Computed values

Formula	System	Functional	Remark	¹⁷O quadrupole coupling C_Q (eQV_zz/h) [MHz]
non-crystalline InGaZnO4 formed by cooling at 3 kelvin per picosecond	O atom (bonded to 4 In; 3.84 Å from the defect) at interstitial H (charge +1; as a hydroxyl; nearest metals In at 2.6 Å, Zn at 2.6 Å, In at 2.6 Å, Ga at 2.7 Å and Zn at 2.9 Å)	HSE06 on r2SCAN geometries	such values missed their lab check; a learned potential made the glass; includes a lasting rearrangement of the glass	1.58